[r2SCAN+rVV10] sodium carbide NaC6 [P6/mmm]: bulk modulus = 131 GPa
[DFT-r2SCAN] Sr4ZnSi7 [P3m1]: net magnetic moment = 0.00 μB/atom